interstitial nitrogen near the interface between amorphous HfO₂ and the underlying amorphous InGaZn₄O₇, 0.6 Å into the amorphous HfO2 from interface 2, bonded to 3 O at charge +5, bonded to 1 Hf + 1 In + 1 O + 1 Zn at charge -1
functional: TASK
remark: one site in one model; a metastable level in HSE06; includes a wider rearrangement of the stack; the defect moves or rebonds away from this site; not converged with the cell's size; the same calculation in HSE06 missed its lab check
transition level above valence band of amorphous InGaZn4O7 (0/-1): 1.52 eV

α-quartz O₂Si (space group #154), substitutional C on the O site paired with Li in an interstitial position, net spin moment: 2 μB for charge +1, 1 μB for charge 0, metastable defect configuration for charge 0
functional: DFT-HSE06
remark: the pair isn't bound at some charges
mass-weighted displacement ΔQ between the charge states (+1/0): 1.87 amu^½ Å
largest displacement of an atom between the charge states (+1/0): 0.24 Å

clean MgO(100), C atom (bonded to N and 3 C; one of 2 alike) of intact adsorbed SiH2(NHtBu)2, surface concentration Γ = 0.71 nm⁻²
functional: r2SCAN ΔSCF on r2SCAN+rVV10 geometries
remark: not checked against measurements
core-level C 1s binding-energy shift (relative to C bonded to N and 3 C in gaseous SiH2(NHtBu)2): -0.84 eV
initial-state part of the C 1s shift (relative to C bonded to N and 3 C in gaseous SiH2(NHtBu)2): 0.01 eV
final-state (screening) part of the C 1s shift (relative to C bonded to N and 3 C in gaseous SiH2(NHtBu)2): -0.85 eV

perovskite BaTiO3 with 2 Nd for Ba and 2 Al for Ti in 8 formula units, one quasi-random cell, stress-free, space group Cm, pseudocubic axes a ≤ b ≤ c
functional: DFT (LDA)
remark: the same calculation in r2SCAN+rVV10 missed its lab check; the cell is polar, so this may be a frozen ferroelectric's response
soft-mode frequency along a: 43 cm-1
soft-mode frequency along b: 92 cm-1
soft-mode frequency along c: 92 cm-1
soft-mode share of the ionic permittivity along a: 0.83
soft-mode share of the ionic permittivity along b: 0.16
soft-mode share of the ionic permittivity along c: 0.16

Si(100)-(2×1), with one OH and one H on each dimer, and every OH on the same side of the row, band of the Mo-O stretch of O bonded to Mo and Si (mixed with the Si-O stretch of O bonded to Mo and Si; one mode per cell) at the reacting site after the step O-H* + MoO2Cl2 → O-MoO2Cl* + HCl, 1.2 nm² cell
functional: rev-vdW-DF2
remark: the product may have lower forms
harmonic wavenumber: 529 cm-1

β-Ga₂O₃, substitutional Ca on the Ga site paired with H in an interstitial position, global-minimum configuration found for each charge state
functional: DD-r2SCAN
remark: not checked against measurements
relaxation volume (charge 0): 13.2 Å³
slope of the formation energy with tensile biaxial strain in the (001) plane (charge 0): -277 meV/%
slope of the formation energy with tensile strain under uniaxial stress along [100] (charge 0): -87 meV/%

surface reaction SiF(CH₃)₃_ads → Si(CH₃)₃_ads + F_ads on single-crystal Pt(111)
functional: RPBE//rev-vdW-DF2
remark: not checked against measurements
reaction energy (each species adsorbed separately): 1.38 eV

AlSb (F-43m) with Ge replacing 3.12% of the Sb atoms (5.4×10²⁰ cm⁻³), regular array of uncharged dopant atoms, r2SCAN+rVV10-optimized cell of the undoped host, spin-orbit effects omitted
functional: HSE06 on r2SCAN geometries
remark: not checked against measurements
number of free holes per dopant: 1
calculated band gap of the undoped host: 1.739 eV

HCl dissociation (HCl* → Cl* + H*) on Al₃Ti(110), Al terminated, at a Cl precoverage of 11.4 per nm², surface cell area 1.4 nm²
functional: harmonic transition-state theory on r2SCAN+rVV10//rev-vdW-DF2
remark: the same calculation in rev-vdW-DF2 missed its lab check on clean surfaces' barriers; the layer has a lower arrangement that the search missed; the surface itself rearranges; counts from the reactant's rearranged layer; the top may be too high, as its layer is in a higher form than the reactant's; may include a further rebuilding of the surface
log10 of the reaction probability per collision from the gas (300 °C, if the layer doesn't block it): -5.4

NbSi₂ (space group #180), vacancy-mediated migration of Rh, replacing niobium, with a niobium-site vacancy as its partner
functional: optB86b-vdW on r2SCAN geometries
remark: the same calculation in r2SCAN missed its lab check; an upper bound
activation energy of diffusion at a fixed vacancy concentration: 4.42 eV

Al₃Ni₂ (space group #164), Zn dissolved, chemical-potential range limited by precipitation of the pure elements or by vacancies forming spontaneously, without other compounds as competing phases
functional: RPBE on r2SCAN geometries
remark: the same calculation in r2SCAN missed its lab check; this route is in doubt
equilibrium activation energy of diffusion by Ni vacancies, from its most stable site (Ni-rich): 6.06 eV
equilibrium activation energy of diffusion by Al vacancies, from its most stable site (Ni-rich): 2.45 eV
equilibrium activation energy of diffusion by Ni vacancies, from its most stable site (Al-rich): 2.95 eV
equilibrium activation energy of diffusion by Al vacancies, from its most stable site (Al-rich): 4.30 eV

gas-phase ion-pair formation e⁻ + ZnCl(NMe2) → ZnCl⁻ + NMe2⁺ (rearranged) + e⁻
functional: CCSD(T)//ωB97X-D3(BJ)
remark: not checked against measurements
thermochemical threshold energy at 0 K: 6.67 eV

amorphous Ga-Zn oxide (Ga:Zn = 1:5), Ga atom (bonded to 4 O; 3.09 Å from the defect) at an O vacancy (charge +2; the missing O was bonded to 1 Ga and 3 Zn; nearest metals Zn at 2.0 Å, Zn at 2.4 Å, Zn at 2.6 Å, Ga at 2.6 Å and Zn at 3.0 Å)
functional: HSE06 on r2SCAN geometries
remark: such values missed their lab check; a learned potential made the glass
quadrupole coupling C_Q of ⁷¹Ga: -8.9 MHz

SiCl₃ adsorbed on Ni-terminated δ-Ni₂Si(100) (axes b < a < c) precovered with 2.9 PF₃ per nm², surface cell area 1.05 nm²
functional: RPBE//rev-vdW-DF2
remark: the same calculation in rev-vdW-DF2 missed its lab check on clean surfaces
formation energy (against HCl(g), SiH4(g) and H2(g)): -2.08 eV
change in adsorption energy from the clean surface (positive if weaker): 0.72 eV

conversion of H₂O₂ and SiH₂(OH)₂ to H₂O and SiH(OH)₃ in an aqueous medium, in pure water, 1 M undissociated molecules, continuum solvation only
functional: PBE0-D3(BJ)/SMD//B3LYP-D4
remark: checked against only a few measurements
Gibbs energy of reaction at 25 °C: -442.6 kJ/mol

amorphous mixed oxide of indium, gallium and zinc in the atomic proportions 4:2:3, O atom (neighbours Ga at 1.97 Å (which has 6 O), In at 2.10 Å (5 O), In at 2.11 Å (4 O); 3.18 Å from the defect) at an O vacancy with one H 3.1 Å away (charge 0; as H on metal; the missing O was bonded to 1 In, 1 Ga and 2 Zn; the metals nearest to the vacant site are Zn at 1.9 Å, In at 2.2 Å, In at 2.4 Å, Ga at 2.7 Å and Ga at 3.4 Å)
functional: LAK on r2SCAN geometries
remark: a learned potential made the glass; it may ionize in a larger cell; this form is never the stable one in HSE06
net s spin on the atom (in its PAW sphere): 0.008 electrons
net p spin on the atom (in its PAW sphere): 0.055 electrons

amorphous InGaO_x (In/Ga = 2/1), O atom (of a hydroxyl; neighbours In at 2.13 Å (which has 6 O), In at 2.16 Å (6 O); H at 0.985 Å; 0.98 Å from the defect) at interstitial H (charge +1; as a hydroxyl; nearest metals In at 2.5 Å, In at 2.6 Å, In at 2.7 Å, In at 2.7 Å and Ga at 3.2 Å)
functional: DFT-r2SCAN
remark: not checked against measurements; a learned potential made the glass; without the cell's charged background, about 0.2 eV higher per unit of positive charge; with the core hole its sign may differ
initial-state O 1s binding-energy shift (relative to its element's mean in the defect-free film): 0.34 eV
initial-state O 1s binding-energy shift (relative to the same atom without the defect): 0.55 eV

AuSn (space group #194), NiAs prototype, fully relaxed shear in the (101̄0)[1̄21̄0] slip system
functional: DFT-r2SCAN
true shear stress (at 1.4% shear strain): 0.24 GPa
true shear stress (at 3.5% shear strain): 0.56 GPa
true shear stress (at 7% shear strain): 0.97 GPa
true shear stress (at 10.5% shear strain): 1.49 GPa
true shear stress (at 14% shear strain): 2.03 GPa
true shear stress (at 17.5% shear strain): 2.50 GPa

the reaction Al(C2H5)2(acac)* → Al(C2H5)2* + acac* on Al/Ru-terminated RuAl(110), acac: acetylacetonate
functional: harmonic transition-state theory on RPBE//rev-vdW-DF2
remark: the reactant is unbound in this method, so this means little
log10 of the forward rate constant in s⁻¹ (200 °C): 7.6
log10 of the forward rate constant in s⁻¹ (300 °C): 8.6
log10 of the forward rate constant in s⁻¹ (400 °C): 9.4

amorphous mixed oxide of indium, gallium and zinc in the atomic proportions 1:1:4, Ga atom (bonded to 4 O; 3.71 Å from the defect) at interstitial H (charge +1; as a hydroxyl; nearest metals Zn at 2.4 Å, Zn at 2.4 Å, Zn at 2.4 Å, Zn at 2.6 Å and In at 2.7 Å)
functional: DFT-r2SCAN
remark: not checked against measurements; a learned potential made the glass; includes a lasting rearrangement of the glass; without the cell's charged background, about 0.2 eV higher per unit of positive charge; with the core hole its sign may differ
initial-state Ga 1s binding-energy shift (relative to its element's mean in the defect-free film): 0.34 eV
initial-state Ga 1s binding-energy shift (relative to the same atom without the defect): 0.10 eV

NaCl-type Al₀.₇₅Sc₀.₂₅N with 2.08% Zn and 2.08% Hf substitution on the cation sublattice, zero stress, one Al₃₄Sc₁₂HfZnN₄₈ special quasirandom structure (SQS)
functional: DFT-PBEsol
remark: the same calculation in r2SCAN+rVV10 missed its lab check
energy relative to the wurtzite phase: 80.0 meV per formula unit

planar-constrained hexagonal h-AlN with 16.7% of the cations replaced by Ca and 16.7% by Zr, epitaxial constraint: wurtzite-phase (0001), biaxial strain 0%, single quasirandom configuration, Al₃₂Ca₈Zr₈N₄₈
functional: r2SCAN+rVV10
remark: the same calculation in HSE06 missed its lab check
calculated band gap (counting any defect levels): 1.1 eV

(111) surface of BaF₂, reaction Ba(OCH3)* + F* → Ba vacancy + BaF(OCH3)(g) at a top Ba atom (originally bonded to 7 F), 1.48 nm² surface cell
functional: HSE06-D3(BJ)//r2SCAN+rVV10
remark: not checked against measurements
desorption energy of the etch product: 5.78 eV

out-diffusion of H toward the Si/Ti-terminated C54 TiSi₂(131) surface, axes a < b < c, the most weakly bound atom of an adsorbed layer of 9.5 H atoms/nm² (7 per cell), with the others left on the surface, from its most stable site up to 2.15 Å deep to that on the surface
functional: r2SCAN+rVV10 on rescaled rev-vdW-DF2 geometries
remark: not checked against measurements
overall barrier (without zero-point energy): 0.20 eV

amorphous InGaO_x (In/Ga = 1/2), Ga atom (bonded to 4 O at 1.83 to 1.85 Å), non-defective cell, melt-quench realization 6
functional: HSE06 on r2SCAN geometries
remark: such values missed their lab check; a learned potential made the glass
quadrupole coupling C_Q of ⁷¹Ga: 17.6 MHz

gaseous TiCl3(NH2), name: amidotrichlorotitanium
functional: G0W0@ωB97X-D3(BJ)//ωB97X-D3(BJ)
remark: not checked against measurements
binding energy of occupied level 1 (counted from the highest, with levels of like energy grouped): 10.8 eV
binding energy of occupied level 2 (counted from the highest, with levels of like energy grouped): 11.5 eV
binding energy of occupied level 3 (counted from the highest, with levels of like energy grouped): 12.1 eV
binding energy of occupied level 4 (counted from the highest, with levels of like energy grouped): 12.2 eV
binding energy of occupied level 5 (counted from the highest, with levels of like energy grouped): 12.6 eV
binding energy of occupied level 6 (counted from the highest, with levels of like energy grouped): 12.7 eV

Ge diffusion along the (112̄1)[11̄00] symmetric tilt grain boundary in hcp Ru
functional: DFT-PBEsol
remark: the same calculation in r2SCAN missed its lab check
migration barrier of the pair of substitutional Ge and a vacancy on Ru sites (along [1-100]): 1.50 eV
migration barrier of the pair of substitutional Ge and a vacancy on Ru sites (along [11-2-6]): 1.61 eV

gas-phase formation of W(CH₃)₅I and CH₄ from W(CH₃)₆ and HI by protonolysis
functional: ωB97M-V//ωB97X-D3(BJ)
remark: this method missed its lab check on transition metals' reaction enthalpies
reaction enthalpy at 298 K: -137.1 kJ/mol
Gibbs energy of reaction at 100 °C and 1 bar: -134.8 kJ/mol
Gibbs energy of reaction at 200 °C and 1 bar: -133.7 kJ/mol
Gibbs energy of reaction at 300 °C and 1 bar: -132.2 kJ/mol
Gibbs energy of reaction at 400 °C and 1 bar: -130.5 kJ/mol

solid La(C12H19)3 (C12H19 has SMILES Cc1c(C)c(C)[c-](C(C)C)c1C), molecular crystal, SG C2/c, 4 f.u./primitive cell
functional: PBE0-D4//rev-vdW-DF2
remark: the same calculation in rev-vdW-DF2 missed its lab check on differences between like compounds
static sublimation energy (no vibrations): 140.7 kJ/mol
sublimation enthalpy at 298 K (estimated as the static energy minus 2RT): 135.8 kJ/mol
D4 dispersion part of the static sublimation energy: 172.4 kJ/mol

monoclinic HfO₂ (space group #14), substitutional S on the O site paired with substitutional W on the Hf site, S = 1/2 center of charge +1 and roughly C1 symmetry, on the O site coordinated by 4 Hf at 2.20 Å on average
functional: PBEsol on HSE06 geometries
net spin on all the Hf atoms: 0.07 electrons
net spin on all the O atoms: 0.22 electrons
net spin on all the S atoms: 0.04 electrons
net spin on all the W atoms: 0.66 electrons

gas-phase oxidative addition Rh(MeCp) + CH4 → RhH(MeCp)(CH3)
functional: transition-state theory with Eckart tunneling on PW6B95-D3(BJ)//ωB97X-D3(BJ)
remark: the same calculation in ωB97M-V missed its lab check on rates; needs a change of spin, so may be far slower; may be far slower at low pressure
log10 of the rate constant in cm³ molecule⁻¹ s⁻¹ (100 °C, singlet path, high-pressure limit): -15.3
log10 of the rate constant in cm³ molecule⁻¹ s⁻¹ (200 °C, singlet path, high-pressure limit): -14.9
log10 of the rate constant in cm³ molecule⁻¹ s⁻¹ (300 °C, singlet path, high-pressure limit): -14.6
log10 of the rate constant in cm³ molecule⁻¹ s⁻¹ (400 °C, singlet path, high-pressure limit): -14.3

amorphous-phase CaMgSi₂O₆, reaction Mg-O + HF → Mg-F + H-O of one molecule with one Mg-O bond, one representative 1.92 Å Mg–O bond, attacked Mg bonded to 4 O, leaving O bonded to 1 Si, 1 Mg and 1 Ca at 128° and 133° to the bond
functional: PBE0-D3(BJ) on r2SCAN+rVV10 geometries
remark: the same calculation in r2SCAN+rVV10 missed its lab check on reaction energies; a learned potential made the glass; other bonds change too; the search is unsure in glasses with a metal; the molecule falls apart with no barrier; the attacked bond doesn't fully break
reaction energy (from the free gas and the empty glass, negative if favourable): -0.31 eV